* gaseous SnH3(OiPr)⁻, doublet, anion of: trihydrido(isopropoxo)tin: ωB97X-D3(BJ) shortest Sn–H bond length (central atom to ligand) 1.744 Å, maximum centre-to-ligand Sn–H distance 1.853 Å, tin–oxygen distance 2.169 Å, smallest hydrogen–tin–hydrogen angle 97 degrees, largest hydrogen–tin–hydrogen bond angle 104 degrees, smallest angle between Sn–H and Sn–O bonds at the same Sn atom 90 degrees
* gaseous SnH3(NHtBu): PBE0-D3(BJ) shortest Sn-H bond length (center to ligand) 1.708 Å, maximum centre–ligand Sn–H bond distance 1.719 Å, d_Sn-N (central atom-ligand bond) 2.032 Å, intrinsic atomic orbital (IAO) charge of the central Sn atom 0.81 e, central-atom Sn charge from Bader charge analysis 1.59 e
* gaseous SnH3(NEt2), name: (diethylamido)trihydridotin: ωB97X-D3(BJ) shortest Sn–H bond length (central atom to ligand) 1.703 Å, maximum centre-to-ligand Sn–H distance 1.714 Å, tin–nitrogen distance 2.025 Å, smallest hydrogen–tin–hydrogen angle 109 degrees, largest hydrogen–tin–hydrogen bond angle 111 degrees, smallest angle between Sn–H and Sn–N bonds at the same Sn atom 105 degrees
* gaseous SnH3(NHtBu)⁻, doublet, anion of: (tert-butylamido)trihydridotin: ωB97X-D3(BJ) (remark: the ion is at best metastable) shortest Sn–H bond length (central atom to ligand) 1.752 Å, maximum centre-to-ligand Sn–H distance 1.868 Å, tin–nitrogen distance 2.260 Å, smallest hydrogen–tin–hydrogen angle 95 degrees, largest hydrogen–tin–hydrogen bond angle 103 degrees, smallest angle between Sn–H and Sn–N bonds at the same Sn atom 88 degrees
* gaseous SnH3(OiPr): PBE0-D3(BJ) shortest Sn-H bond length (center to ligand) 1.701 Å, maximum centre–ligand Sn–H bond distance 1.712 Å, d_Sn-O (central atom-ligand bond) 1.970 Å, intrinsic atomic orbital (IAO) charge of the central Sn atom 0.93 e, central-atom Sn charge from Bader charge analysis 1.67 e
* gaseous SnH3(NMe2)⁻, doublet, anion of: (dimethylamido)trihydridotin: ωB97X-D3(BJ) (remark: the ion is at best metastable) shortest Sn–H bond length (central atom to ligand) 1.754 Å, maximum centre-to-ligand Sn–H distance 1.858 Å, tin–nitrogen distance 2.244 Å, smallest hydrogen–tin–hydrogen angle 96 degrees, largest hydrogen–tin–hydrogen bond angle 105 degrees, smallest angle between Sn–H and Sn–N bonds at the same Sn atom 91 degrees
* gaseous SnH2(OH2)⁺, doublet, in loosely held pieces, cation of: aquadihydridotin: ωB97X-D3(BJ) shortest Sn–H distance 2.536 Å, tin–oxygen distance 2.294 Å
* gaseous SnH2(thf)⁻, doublet, in loosely held pieces, anion of: dihydrido(tetrahydrofuran)tin: ωB97X-D3(BJ) shortest Sn–H distance 1.799 Å, tin–oxygen distance 5.417 Å
* gaseous SnH3(OSiMe3)⁻, doublet, anion of: trihydrido(trimethylsiloxo)tin: ωB97X-D3(BJ) shortest Sn–H bond length (central atom to ligand) 1.751 Å, maximum centre-to-ligand Sn–H distance 1.850 Å, tin–oxygen distance 2.193 Å, smallest hydrogen–tin–hydrogen angle 97 degrees, largest hydrogen–tin–hydrogen bond angle 104 degrees, smallest angle between Sn–H and Sn–O bonds at the same Sn atom 92 degrees
* gaseous SnH3I⁻, doublet, anion of: trihydridoiodotin: ωB97X-D3(BJ) shortest Sn–H bond length (central atom to ligand) 1.738 Å, maximum centre-to-ligand Sn–H distance 1.793 Å, tin–iodine distance 3.076 Å, smallest hydrogen–tin–hydrogen angle 100 degrees, largest hydrogen–tin–hydrogen bond angle 102 degrees, smallest angle between Sn–H and Sn–I bonds at the same Sn atom 97 degrees